Simulation summary

TaNbGe (space group P3m1)
functional: r²SCAN
resistivity times mean free path, ρλ (mean over directions): 15.51 10⁻¹⁶ Ω m²
resistivity times mean free path, ρλ (in the basal plane): 14.51 10⁻¹⁶ Ω m²
resistivity times mean free path, ρλ (along c): 17.98 10⁻¹⁶ Ω m²
Poisson's ratio (Hill average): 0.396
longitudinal speed of sound in a polycrystal: 4.480 km/s
transverse speed of sound in a polycrystal: 1.857 km/s

MoRuRhAl (space group P4mm)
functional: PBEsol
resistivity times mean free path, ρλ (mean over directions): 7.861 10⁻¹⁶ Ω m²
resistivity times mean free path, ρλ (in the basal plane): 7.306 10⁻¹⁶ Ω m²
resistivity times mean free path, ρλ (along c): 9.269 10⁻¹⁶ Ω m²
Poisson's ratio (Hill average): 0.285
longitudinal speed of sound in a polycrystal: 6.551 km/s
transverse speed of sound in a polycrystal: 3.591 km/s

TaRhCo₂ (space group P4/mmm)
functional: r²SCAN
resistivity times mean free path, ρλ (mean over directions): 10.85 10⁻¹⁶ Ω m²
resistivity times mean free path, ρλ (in the basal plane): 11.19 10⁻¹⁶ Ω m²
resistivity times mean free path, ρλ (along c): 10.23 10⁻¹⁶ Ω m²
Poisson's ratio (Hill average): 0.263
longitudinal speed of sound in a polycrystal: 6.032 km/s
transverse speed of sound in a polycrystal: 3.422 km/s

body-centered cubic rubidium
functional: PBEsol
resistivity times mean free path, ρλ (mean over directions): 24.71 10⁻¹⁶ Ω m²